cleavage of the Si(SiH3)3–SiH3 bond in gas-phase Si5H12
functional: PBE0-D3(BJ)//ωB97X-D3(BJ)
remark: not checked against measurements
BDE(0 K): 3.06 eV

hexafluorobutadiene adsorbed on bare monoclinic ZrO2(-111), coverage 0.75 per nm², intact
functional: HSE06-D3//r²SCAN+rVV10
remark: not checked against measurements; at best metastable, as a reacted form is lower in r2SCAN+rVV10
adsorption energy (negative if bound): -1.71 eV

tetragonal GeSi3 (space group P-4m2), interstitial chromium, an ordered alloy
functional: r²SCAN
remark: may be far off, from a poor partition
Bader charge of the Cr atom in charge state +1: 0.77 e
Bader charge of the Cr atom in charge state 0: 0.71 e

CH3CH(CH2)NC(CH3)NCH(CH3)CH3 adsorbed on Co(0001)
functional: optB88-vdW//rev-vdW-DF2
remark: the same calculation in rev-vdW-DF2 missed its lab check
ΔE_f (vs. CH4(g), NH3(g), H2(g)): 5.70 eV

I adsorbed on clean Cu(100), coverage 1.0 nm⁻², removal of one surface atom as CuI(g), 1.01 nm² cell
functional: rev-vdW-DF2//r²SCAN+rVV10
remark: not checked against measurements; an upper bound
ΔE_removal at the most favorable site found, with any ligands drawn from the surface: 4.06 eV

rhombohedral YOF (space group R-3m), yttrium-site zirconium
functional: HSE06
remark: a charge may not be stable; a further charge may be stable; the carriers may be the host's own; this method missed its lab check
lowest stable charge state q: -3 e

elementary step N2H4(ad) → NH2NH(ad) + H(ad) on acac-modified Ru(0001) (ligand density 2.5 nm⁻²), 1.59 nm² cell, acac: acetylacetonate
functional: optB88-vdW//rev-vdW-DF2
remark: the same calculation in rev-vdW-DF2 missed its lab check on clean surfaces' barriers; the barrier may be too high, as the path starts above the reactants' lowest state; the clean surface's cell may differ in width
ΔΔE_TS (covered − clean, each vs. gas phase): -0.25 eV

fivefold-coordinated site on the α-AlF3 (01-12) surface, reaction Al* + 3 F* + HI(g) → Al vacancy + AlF2I(g) + HF(g) at a top Al atom (originally bonded to 5 F), 1.92 nm² cell
functional: rev-vdW-DF2//r²SCAN+rVV10
remark: r2SCAN+rVV10 missed its lab check on which materials etch
ΔE_rxn per atom removed (overall reaction): 5.10 eV

MoO(CH3)Cl(a) → Mo(CH3)Cl(a) + O(a) on the Mo(110) facet
functional: harmonic transition-state theory on optB88-vdW//rev-vdW-DF2
remark: the same calculation in rev-vdW-DF2 missed its lab check on barriers
lg(k_fwd/s⁻¹) at 200 °C: 10.8
lg(k_fwd/s⁻¹) at 300 °C: 11.2
lg(k_fwd/s⁻¹) at 400 °C: 11.6
300 °C reverse rate constant per site at unit coverages, log10(k/s⁻¹): 4.4

C_Si substitutional defect at the Σ5 (210)[001] symmetric tilt GB in NiSi2 (fluorite), substituting for Si 1.1 Å from the boundary plane, one solute atom per 1.30 nm²
functional: r²SCAN
remark: not checked against measurements; the solute relaxes over 1 Å off that site
ΔE_seg from a substitutional site in bulk NiSi2 (negative = attractive): -1.42 eV

gas-phase reaction HfCpCl3 + cyclo[OSiH2OSiH2OSiH2] → Hf(OSiH2OSiH2OSiH2(cyclo[CHCHCHCHCH]))Cl3, second reactant: a molecular model of a siloxane ring of three Si; surface modeled: silica
functional: PW6B95-D3(BJ)//ωB97X-D3(BJ)
remark: not checked against measurements; the new group bends back onto the metal, which a surface may not allow
enthalpy of reaction at 298 K: 57.8 kJ mol⁻¹

ionizing collision of an electron with a free GeCl molecule yielding Ge + Cl⁺ + 2e
functional: ωB97M-V//ωB97X-D3(BJ)
remark: not checked against measurements; an atom's spin-orbit lowering may be too small
E_th (thermochemical, 0 K): 17.06 eV

low-density a-InGaZnO4 model with ρ = 5.24 g·cm⁻³, O atom (of a hydroxyl; neighbours Ga at 1.88 Å (which has 4 O), In at 2.15 Å (5 O); H at 0.966 Å; 0.97 Å from the defect) at interstitial H (charge +1; as a hydroxyl; nearest metals Ga at 2.4 Å, In at 2.6 Å, Zn at 3.2 Å, Zn at 3.4 Å and Ga at 3.8 Å)
functional: HSE06 ΔSCF on r²SCAN geometries
remark: a learned potential made the glass; the structure isn't a minimum in HSE06; without the cell's charged background, about 0.2 eV higher per unit of positive charge
ΔBE(O 1s) relative to the O mean in the defect-free film: 2.06 eV

one added water molecule (whole or as two hydroxyls) in amorphous In-Zn oxide (In:Zn = 5:1), at a site beside a void where it rests at charge 0 as two hydroxyls, with O bonded to In at 2.12 Å, In at 2.12 Å, In at 2.19 Å, and O bonded to Zn at 2.13 Å, Zn at 2.15 Å, In at 2.16 Å
functional: HISS
remark: a learned potential made the glass; not checked against measurements, and a related check on crystals missed; one site in one model
energy of two hydroxyls relative to the intact molecule: -0.60 eV

N on O's site in amorphous Ga-Zn oxide (Ga:Zn = 1:2), at an O site originally bonded to Ga at 1.83 Å, Ga at 1.85 Å, Zn at 1.99 Å
functional: HSE06
remark: a learned potential made the glass; not checked against measurements, and a related check on crystals missed; one site in one model
transition level (1-/1+) above E_v: 1.22 eV

an isolated pair of neutral O and La atoms, lowest electronic state found, head-on collision, by centre-of-mass energy
functional: scalar-relativistic ωB97M-V
remark: not checked against measurements
distance of closest approach at 1 eV: 1.337 angstrom
distance of closest approach at 3 eV: 1.307 angstrom
distance of closest approach at 10 eV: 1.228 angstrom
distance of closest approach at 30 eV: 1.099 angstrom
distance of closest approach at 100 eV: 0.910 angstrom
distance of closest approach at 300 eV: 0.699 angstrom

clean (010)-oriented α-MoO3 slab, ligand transfer O* + SO2Cl2 → O-SO2Cl* + Cl*, which hands Cl to a top Mo atom (originally bonded to 6 O), 1.29 nm² cell
functional: HSE06-D3(BJ)//r²SCAN+rVV10
remark: not checked against measurements; the slab may be too thin
energy of adsorption before the reaction step (negative if bound): -0.41 eV
reaction energy with the separated reactants as the zero of energy: 0.39 eV

Cl/Si(001)-(2×1), reaction Ge2H6(g) + Cl* → GeH3* + GeH3Cl(g) (exchange with a surface group; the two bonds swap partners) at a surface Ge atom next to Si, 2.36 nm² cell
functional: HSE06-D3(BJ)//r²SCAN+rVV10
remark: not checked against measurements
energy of adsorption before reaction, with negative values for bound states: -0.31 eV
ΔE_rxn from the separated reactants to the separated products: -0.37 eV
E_rxn with the gaseous product still adsorbed, relative to the separated reactants: -0.35 eV

reaction H3PO3(g) + e⁻ → HOPHO⁺(g) + OH⁻(g) + e⁻, parent molecule: phosphonic acid
functional: PBE0-D3(BJ)//ωB97X-D3(BJ)
remark: not checked against measurements
E_th (thermochemical, 0 K): 11.69 eV

methyl-functionalized amorphous SiO2 (model of SiOCH) with 2.8 Si-CH3/nm² and 1.4 OH/nm², MoCl5 adsorbed on a full inhibitor layer of acetic acid (bound by AcOH + OH* → C2H3O2* + H2O; 0.7 per nm²), 1.45 nm² cell
functional: optB88-vdW//r²SCAN+rVV10
remark: not checked against measurements; one patch of a glass that a learned potential made; the slab may have a lower form
molecular ΔE_ads (negative for binding): -0.65 eV

wurtzite Al0.75Sc0.25N with 16.7% Y on the cation sublattice, (0001) film at -3% biaxial strain, one quasi-random Al28Sc12Y8N48 cell, single domain
functional: PBEsol
remark: not checked against measurements
elastic tensor component C11: 259 GPa
elastic tensor component C12: 150 GPa
elastic tensor component C13: 129 GPa
elastic tensor component C33: 226 GPa
elastic tensor component C44: 62 GPa

Sc(CH3C(O)CHC(CH2)O)* → Sc* + CH3C(O)CHC(CH2)O* on Al3Sc(111) (mixed Al/Sc termination)
functional: rev-vdW-DF2
remark: the saddle has no imaginary mode on a rigid slab; DFT didn't follow the whole path
breaking Sc-C bond distance at the TS: 5.71 angstrom
total net Bader charge of the adsorbed species in the TS geometry: -0.99 e
ZPVE correction to the forward barrier height: -0.02 eV

subsurface interstitial N under the Pt(111) surface, 2.1 N atoms/nm², most stable site 2.15 to 4.3 Å deep
functional: RPBE on rescaled rev-vdW-DF2 geometries
remark: the same calculation in rev-vdW-DF2 missed its lab check on pure metals
nitrogen absorption energy (gas reference: NH3 minus 3/2 H2, negative for exothermic uptake): 2.97 eV
ΔE relative to on-surface N: 1.65 eV

CH3CCH on δ-Ni2Si(100), Ni-terminated, in the b < a < c axis setting
functional: detailed balance with unit sticking on r²SCAN+rVV10//rev-vdW-DF2
remark: the same calculation in rev-vdW-DF2 missed its lab check on binding energies
log10 of the desorption rate constant in s⁻¹ at 200 °C: -6.0
log10 of the desorption rate constant in s⁻¹ at 300 °C: -2.0
log10 of the desorption rate constant in s⁻¹ at 400 °C: 0.8